First-principles data

the interface of GaAs on Ge(110) by hybrid DFT (HSE06) → valence band step from Ge to GaAs -0.56 eV, conduction band step from Ge to GaAs 0.02 eV
Si3N4(10-10) [P31c]/AlInN2(100) [Pmc21] [wurtzite (11-20)] by r2SCAN+rVV10 with HSE06 band edges → valence band step from the substrate to the film -0.15 eV, conduction band step from the substrate to the film 3.48 eV
Pt(001) on AlF3(11−20) (rhombohedral trifluoride structure) by r2SCAN+rVV10 (remark: this method failed a lab check: a work of adhesion's change between two substrates) → reversible work per unit area to separate the interface into two free surfaces 0.29 J/m², W_ad (capped at 2γ_metal) 0.29 J/m², contact angle θ 152 deg
YS on top of GaAs(100) by DFT (r2SCAN) → interface energy 0.09 J/m²